Computed values

ordered Ta0.5Nb0.5S (P-31m, trigonal) / DFT (PBEsol) / formation energy from the elements: -1.01 eV/atom
Al2AsBi (R3m, rhombohedral) / DFT (PBEsol) / formation energy from the elements: -0.10 eV/atom
GaAlSc (Cmcm, orthorhombic) / DFT (PBEsol) / formation energy from the elements: -0.53 eV/atom
MgGeO3 (C2/m) / DFT (PBEsol) / formation energy from the elements: -2.25 eV/atom [expt.: MgGeO3 (phase not stated): formation enthalpy = -1208.3 kJ/mol (298 K)]
ordered MgGeAs0.5P1.5 (C2, monoclinic) / DFT (PBEsol) / formation energy from the elements: -0.28 eV/atom
CuLi4Si (P4/mmm, tetragonal) / DFT (r2SCAN) / formation energy from the elements: 0.19 eV/atom
CdCaPH (R-3m, rhombohedral) / SevenNet-l3i5 (machine-learned potential) / formation energy from the elements: -0.56 eV/atom
InMg2PN4 (Pmn21, orthorhombic) / DFT (PBEsol) / formation energy from the elements: -0.77 eV/atom
MoMgSrCaO6 (F-43m, cubic) / r2SCAN+D3(BJ) / formation energy from the elements: -2.89 eV/atom
HfO2 (hafnia) (Pbcn, orthorhombic) / r2SCAN+D3(BJ)-ATM (remark: doubtful: it includes the strain energy of another functional's geometry) / formation energy from the elements: -3.80 eV/atom [expt.: HfO2 (phase not stated): formation enthalpy = -1140 kJ/mol (293 K)]
Sn4Al2O11 (P-1, triclinic) / HSE06+D3(BJ) / formation energy from the elements: -2.08 eV/atom
Mo4NbV (P-3m1, trigonal) / PET-OMat-S (machine-learned potential) / formation energy from the elements: -0.08 eV/atom